α-gallium nitride, fluorine interstitial adjacent to scandium incorporated on the gallium sublattice, charge 0, spin 1/2, about Cs symmetry, nucleus: Ga with 4 N at 1.94 to 1.95 Å, 4.15 Å from the atom with the most spin, mean of 2 alike | hybrid DFT (HSE06) (remark: this charge is never the stable one; the isotropic part lacks core polarization) | gallium-69 contact hyperfine constant -2.97 MHz | ⁶⁹Ga anisotropic hyperfine parameter b (A∥ = a + 2b) 1.62 MHz